DFT results

* amorphous In-Zn-O with In:Zn = 1:3, O atom (bonded to 4 Zn; 3.46 Å from the defect) at an O vacancy holding one H (charge -1; as H on metal; the missing O was bonded to 1 In and 3 Zn; nearest metals Zn at 1.9 Å, Zn at 2.1 Å, Zn at 2.1 Å, In at 2.2 Å and Zn at 3.1 Å): r2SCAN meta-GGA (remark: such values missed their lab check; a learned potential made the glass; it may ionize in a larger cell; metals trap two of the electrons, and in HSE06 such forms are almost never as stable as charge +1) C_Q (e²qQ/h) of ¹⁷O -3.52 MHz, electric-field-gradient (EFG) asymmetry η 0.64
* O diffusion along the coincidence interface of Mo(110) with two sheets of graphene, commensurate 16:22 surface cells, θ = 6.2°, ε(graphene) = -0.1%, -2.6%: r2SCAN+rVV10 (remark: the same calculation in r2SCAN missed its lab check; an idealized interface) segregation energy, E_seg, with respect to the most stable bulk site in Mo (negative for attraction) -3.12 eV
* Cl-passivated Si(111) surface with one Cl bonded to each top-layer Si, band of the Si-Cl stretch of Cl bonded to Si (one mode per cell), supercell cross-section 1.2 nm²: rev-vdW-DF2 (remark: not checked against measurements) infrared intensity per cell for polarization perpendicular to the surface 70 km/mol
* strontium fluoride (SrF2) (space group Fm-3m), (110) surface plane, 16.4 Å fluorite-type slab cut with steps, 4.09 × 11.58 Å surface cell, the F at 2.05 Å below the outermost atom: r2SCAN meta-GGA Bader effective charge Q -0.85 e, d_min(F-Sr) 2.378 angstrom
* amorphous Zr2Al2O7, reaction Zr-O + HBr → Zr-Br + H-O of one molecule with one Zr-O bond, at one 2.19 Å bond picked as typical, with the attacked Zr bonded to 7 O, and the leaving O to 1 Al and 3 Zr at angles of 101°, 105° and 114° to the bond: PBE0-D3(BJ) on r2SCAN+rVV10 geometries (remark: the same calculation in r2SCAN+rVV10 missed its lab check on reaction energies; a learned potential made the glass; other bonds change too; the search is unsure in glasses with a metal; the attacked bond doesn't fully break) reaction energy relative to the gas-phase molecule and the pristine glass (negative = exothermic) 2.81 eV
* O vacancy in the interface region of SiO2 on relaxed Si0.5Ge0.5(001), in a-SiO2, 0.0 Å from interface 1, site bonded to 2 Si, E_F at the Si0.5Ge0.5 VBM, referenced to molecular O2: HISS (remark: one site in one model; not checked against measurements) E_form(q = 0) 4.91 eV, E_form(q = -1) 8.70 eV, E_form(q = -2) 10.26 eV
* acid hydrolysis of the Mo–N bond by aqueous H3O⁺ in the MoO2(OH)-NHMoO2OH cluster model of an oxidized molybdenum nitride surface, extra explicit H2O: 3, etchant: 1 mol/L, reaction type: hydrolysis: LC-ωPBE-D3(BJ)/SMD//B3LYP-D4 (remark: this method missed its lab check; includes the metal's uptake of water; the metal may hold too few waters; forms with a further bridge, which can be much lower, were left out) reactant-complex free energy at 25 °C, referenced to the free reactants -16.3 kJ/mol, ΔG(separated reactants → TS) at 25 °C for Mo–N rupture 19.8 kJ/mol, ΔG of the product complex vs. separated reactants (25 °C) -64.3 kJ/mol
* Ga-doped, O-deficient anatase TiO2 (2 Ga_Ti + 1 V_O in 24 f.u.), lowest-energy configuration found, zero stress, SG Pm, ideal anatase axes a ≤ b, single-domain, 0 K, strain held fixed: DFT-LDA (remark: the same calculation in r2SCAN+rVV10 missed its lab check) large-signal ε_r (E ∥ b, ±1 MV/cm) 47.3, polarisation response to a 1 MV/cm field along b, in the less polarisable sense 4.09 μC cm⁻², energy storage density at 1 MV/cm along b, in the stiffer direction 2.04 J/cm³, P_ind along b at 1 MV/cm (softer field polarity) 4.11 μC cm⁻², W_st (1 MV/cm, E ∥ b, softer sense) 2.05 J/cm³